DFT results

## one Pt atom on suspended single-layer h-BN with a 21.8° tilt GB made of 5-7 rings, N-N bonded, at the transition state for passing through
r2SCAN+rVV10 results
out-of-plane position relative to the sheet center plane: 1.01 Å
electrons lost by Pt according to Bader charge analysis: 0.39 e
atomic moment of platinum by Hirshfeld analysis: 0.00 μB
M$_{tot}$: 0 μB
minimum Pt–N distance: 1.96 Å
minimum Pt–B distance: 2.09 Å

## gas-phase reaction SiBr2 → SiBr + Br
a collision-limit estimate on CCSD(T)//PBE0-D3(BJ) results
remark: not checked against measurements
common logarithm of an upper bound on the high-pressure-limit rate constant in s⁻¹ at 200 °C: -23.2
common logarithm of an upper bound on the high-pressure-limit rate constant in s⁻¹ at 300 °C: -16.4
common logarithm of an upper bound on the high-pressure-limit rate constant in s⁻¹ at 400 °C: -11.6

## non-bridging O bonded to one Al near the a-Al$_{2}$O$_{3}$/1L WSe$_{2}$ interface, 1.2 Å into the amorphous Al2O3 from interface 2
HSE06+D3(BJ) results
remark: one site in one model
net spin moment, q = +1: 0.00 μB
nearest-neighbour distance of the O atom (O–O), q = +1: 1.436 Å
IAO partial charge on O (charge state +1): -0.47 e

## amorphous InGaZnO4, O atom (bonded to 2 In and 1 Ga; 3.58 Å from the defect) at an O vacancy holding one H (charge -1; as H on metal; the missing O was bonded to 2 Ga and 1 Zn; nearest metals In at 2.0 Å, In at 2.1 Å, In at 2.4 Å, Ga at 2.8 Å and Ga at 3.5 Å)
r2SCAN meta-GGA results
remark: such values missed their lab check; a learned potential made the glass; it may ionize in a larger cell; metals trap two of the electrons, and in HSE06 such forms are almost never as stable as charge +1
¹⁷O quadrupolar coupling constant C_Q: 4.32 MHz
quadrupolar asymmetry parameter η$_{Q}$: 0.33

## gas-phase reaction Mo2F10 → 2 MoF5
ωB97M(2)//PBE0-D3(BJ) results
remark: not checked against measurements; a ground state's spin is unsure
reaction enthalpy for dissociation at 298 K: 128.0 kJ mol⁻¹

## two-atom system of uncharged O and Zn in free space, lowest electronic state found, relative to the separate atoms
scalar-relativistic PBE0 results
remark: not checked against measurements
E$_{int}$ at R = 1.5 Å: -0.539 eV
E$_{int}$ at R = 1.6 Å: -1.116 eV

## Si(111) terminated with one H per outermost Si atom, etch step (*Si)SiF3 + HF(g) → *SiH + SiF4(g) (HF breaking the last Si-Si back bond), 1.15 nm² cell
ωB97M-V//r2SCAN+rVV10 with a CCSD(T) cluster correction results
remark: not checked against measurements
E$_{ads}$ before reaction (negative = bound): -0.20 eV
overall reaction energy, separated reactants to separated products: -1.29 eV
energy of reaction from the isolated reactants to the adsorbed products, without desorption: -1.41 eV
E$_{des}$(product): 0.11 eV

## amorphous Ga$_{2}$O$_{3}$, Ga atom (bonded to 5 O; 3.58 Å from the defect) at interstitial H (charge -1; as H on metal; nearest metals Ga at 1.5 Å, Ga at 1.9 Å, Ga at 2.9 Å, Ga at 3.2 Å and Ga at 3.3 Å)
LAK on r2SCAN geometries results
remark: such values missed their lab check; a learned potential made the glass; usually not the lowest form at this charge
nuclear quadrupole coupling constant C_Q of ⁷¹Ga: 14.1 MHz

## surface reaction cyclo[C(CC)CCCHCHCH](a) → CCHCHCHC(C)CC(a) on the Mo(321) facet
harmonic transition-state theory on r2SCAN+rVV10//rev-vdW-DF2 results
remark: the same calculation in rev-vdW-DF2 missed its lab check on barriers
log10 of the forward rate coefficient in s⁻¹ at 200 °C: 5.1
log10 of the forward rate coefficient in s⁻¹ at 300 °C: 6.6
log10 of the forward rate coefficient in s⁻¹ at 400 °C: 7.7
log10 k$_{r}$ (s⁻¹) for the reverse reaction at 300 °C: 6.1

## α-quartz SiO2 [P3221], As on Si's site next to F on O's site, charge 0, atom: O with 1 Si at 1.63 Å and 1 As at 1.79 Å, 1.7 Å from the defect
PBEsol ΔSCF on r2SCAN geometries results
remark: such values missed their lab check
O 1s core-level shift relative to the perfect crystal: -0.75 eV

## Cu [Fm$\bar{3}$m], isolated 0.76 nm thick (110) slab, 6 atomic layers, with 5.5 H atoms/nm² adsorbed in an ordered layer on the top face, 300 K, current along [1-10]
r2SCAN meta-GGA results
remark: not checked against measurements
ballistic conductance divided by width (G$_{b}$/W): 7.10 G₀/nm
ballistic electrical conductance divided by cross-section area: 0.726 ×10¹⁵ S/m²
ratio of ballistic conductance per cross-sectional area to that of the bulk: 0.618
CRTA conductivity divided by the bulk value at identical τ: 0.466
ballistic conductance normalized to the clean-film value in the same crystallographic direction: 0.546

## aqueous cleavage of the Si-N bond of SiF3-NHSiH3 (a cluster model of silicon nitride) by NH2OH (by its O), 3 further explicit waters, etchant at 1 mol/L, associative path
ωB97M-V/SMD//B3LYP-D4 results
remark: this method missed its lab check; another path, with a much lower barrier, may be taken instead; ωB97M-V's Si-N barriers are far below those from measured etch rates
effective activation Gibbs energy at 25 °C (maximum rise above the lowest preceding minimum, reactants included): 34.3 kJ mol⁻¹
lg(k/s⁻¹) per bond from Eyring theory at 25 °C and c(etchant) = 1 mol/L: 6.8

## short-circuited MoN(0001)/Hf$_{0.5}$Zr$_{0.5}$O$_{2}$(001)/MoN(0001) capacitor with a polar Pca2_1 film and Mo-terminated electrodes, 8 cation planes thick, ordered alloy, NiAs-type MoN strained to fit the film, abrupt single-domain model, polarization counted from cubic fluorite
LDA on r2SCAN+rVV10 geometries results
remark: the same calculation in HSE06 missed its lab check; the electrode is strained by up to 8.1%
n-type SBH (polarization away from the interface): 1.05 eV
electron Schottky barrier height with polarization pointing toward the interface: 1.76 eV
hole injection barrier at the electrode from which the polarization points away: 2.94 eV
hole injection barrier at the electrode to which the polarization points: 2.24 eV

## one Mg atom on free-standing monolayer 1T-TiS2 with two S vacancies, one in each face and as close as they can be
r2SCAN+rVV10 results
remark: not checked against measurements; the empty opening is metastable; assumes that the spin changes freely
penetration barrier through the sheet from the landing site: 1.33 eV

## AlN(10$\bar{1}$0) surface passivated with one fluorine atom on every top-layer aluminum and one hydrogen atom on every top-layer nitrogen, etch step *AlF + *NH + HF(g) + HF(g) → *AlF-F + *NH-H + HF(g) (HF splitting its H-F bond over AlF and NH, with a second HF as the proton's relay), 0.93 nm² cell
HSE06-D3(BJ)//r2SCAN+rVV10 results
remark: not checked against measurements; a better way to the gas may need less
E$_{des}$ of the gaseous product: 0.52 eV

## HfO$_{2}$-on-SiO$_{2}$ dielectric stack on the (001) surface of silicon, O atom (bonded to 1 Si at 1.66 Å and 1 Hf at 1.99 Å with an angle of 130°; 2.7 Å from the defect's centre; 2.6 Å into the amorphous SiO2 from the SiO2/HfO2 interface nearest the channel's lower face) at an O vacancy (charge 0; 2.2 Å into the amorphous SiO2 from the Si/SiO2 interface at the channel's lower face) in a stack
r2SCAN ΔSCF on HSE06 geometries results
remark: atoms' shifts narrowly missed their lab check; one small model of the interface
O 1s binding energy shift with respect to the same atom without the defect: -0.25 eV

## aqueous conversion of [VO2(C3H4O4)(H2O)3]⁺ (distorted octahedral, singlet, ligand bound by 1 carboxyl O, protonated at carboxyl O ×2) to [VO(C3H4O4)(OH)2(H2O)]⁺ (octahedral, singlet, ligand bound by 2 carboxyl O, protonated at carboxyl O ×2), balanced by liquid water; ligand, in any protonation state: malonate
r2SCAN-D4/SMD//B3LYP-D4 with no outer waters results
remark: not checked against measurements
ΔG°(25 °C): -6.2 kJ mol⁻¹

## gas-phase dissociative electron attachment e⁻ + Co(allyl)(CO) → Co(allyl)⁻ + CO
PBE0-D3(BJ)//ωB97X-D3(BJ) results
remark: not checked against measurements; a ground state's spin is unsure
thermodynamic energy threshold E$_{thr}$ at 0 K: 1.25 eV

## gas-phase bond fission of FeOF yielding FeF + O
PBE0-D3(BJ)//ωB97X-D3(BJ) results
remark: not checked against measurements; a ground state's spin is unsure
bond dissociation energy D_0: 4.27 eV

## amorphous 2:1:3 indium-gallium-zinc oxide, Ga atom (neighbours O at 1.89, 1.90, 2.02 and 2.02 Å; H at 1.68 Å; nearest metal Zn at 2.72 Å; 1.68 Å from the defect) at interstitial H (charge -1; as H on metal; nearest metals Ga at 1.7 Å, Zn at 2.0 Å, Zn at 2.4 Å, Zn at 2.8 Å and Zn at 3.2 Å)
r2SCAN meta-GGA results
remark: such values missed their lab check; a learned potential made the glass; usually not the lowest form at this charge
nuclear quadrupole coupling constant C_Q of ⁷¹Ga: 25.9 MHz
quadrupolar asymmetry parameter η$_{Q}$: 0.39

## the reaction CNH2* → NH2* + C* on Al-terminated θ-CuAl2(001)
r2SCAN+rVV10//rev-vdW-DF2 results
remark: not checked against measurements
energy change of the surface reaction, each species adsorbed on its own: -1.17 eV

## the gas-phase dissociative ionization e⁻ + GaMe3(SMe2) → GaMe3 + Me2S⁺ + 2 e⁻
PBE0-D3(BJ)//ωB97X-D3(BJ) results
remark: not checked against measurements
thermodynamic energy threshold E$_{thr}$ at 0 K: 9.02 eV

## wurtzite BeO, point defect C$_{Be}$, charge -4, C relaxed off the site, like an interstitial beside a vacancy, no free-carrier scattering, 1e20 defects/cm³
r2SCAN + T-matrix and Boltzmann transport results
remark: this method missed its lab check on dopants that give free carriers; the defect's scattering is probably a little low
mean phonon-defect scattering rate τ⁻¹ at 3 THz from the force-constant perturbation V$_{K}$ alone: 10 ns⁻¹
mean phonon-defect scattering rate τ⁻¹ at 4 THz from the force-constant perturbation V$_{K}$ alone: 48 ns⁻¹
mean phonon-defect scattering rate τ⁻¹ at 6 THz from the force-constant perturbation V$_{K}$ alone: 270 ns⁻¹
mean phonon-defect scattering rate τ⁻¹ at 8 THz from the force-constant perturbation V$_{K}$ alone: 300 ns⁻¹
mean phonon-defect scattering rate τ⁻¹ at 12 THz from the force-constant perturbation V$_{K}$ alone: 290 ns⁻¹
mean phonon-defect scattering rate τ⁻¹ at 16 THz from the force-constant perturbation V$_{K}$ alone: 350 ns⁻¹

## Ge1 Si3 [P$\bar{4}$m2], point defect Ta$_{Si}$, an ordered alloy, on the 2g site with 2 Si + 2 Ge neighbours at a mean 2.38 Å
HSE06 hybrid DFT results
remark: spin-orbit coupling matters here, and is left out; less sure for a partly filled d or f shell; this method missed its lab check
(0/+1) thermodynamic transition level above the valence band edge: 0.36 eV
donor ionization energy (0/+1): 0.56 eV
acceptor ionization energy (-1/0): 0.71 eV
(-1/0) thermodynamic transition level below the conduction band edge: 0.22 eV